a free-standing (111) film of 6 cation layers cut from monoclinic (P21/c) HfO2, bare, doped with 2 Gd for Hf and 1 O vacancy per 49 Å² cell, dopants in the outermost cation layer / r2SCAN on r2SCAN+rVV10 geometries (remark: the same calculation in r2SCAN+rVV10 missed its lab check) / energy change on dopant segregation from the film center (negative if energetically preferred): -1.149 eV per Gd